With r2SCAN+U, we obtain for CsCr₂F₆ (F222) a maximum local magnetic moment of 3.11 Bohr magnetons, a saturation magnetic polarisation Js of 0.00 T and a lowest energy among non-FM spin configurations, referenced to FM of -4 meV per magnetic atom. With r²SCAN, we obtain for GdCrC₂ (P6₃/mmc) a maximum local magnetic moment of 6.99 Bohr magnetons, a saturation magnetic polarisation Js of 0.00 T and a Fermi-level spin polarization magnitude of 0.0 %. With r²SCAN, we obtain for FePd (P4/nmm) a maximum local magnetic moment of 3.19 Bohr magnetons, a saturation magnetic polarisation Js of 1.44 T, a Fermi-level spin polarization magnitude of 61 % and a lowest energy among non-FM spin configurations, referenced to FM of 8 meV per magnetic atom. When FePd (CuAu type, P4/mmm) is measured, the ordered moment is 2.9 μB (for Fe, ordered state). When FePd (L1_0, P4/mmm) is measured, the saturation magnetisation is 1.382 T (298 K). Calculations on Fe₃O₅ (P1̄) with r2SCAN+U yield a maximum local magnetic moment of 3.96 Bohr magnetons, a saturation magnetic polarisation Js of 0.14 T, a Fermi-level spin polarization magnitude of 22 % and a lowest energy among non-FM spin configurations, referenced to FM of -156.6 meV per magnetic atom.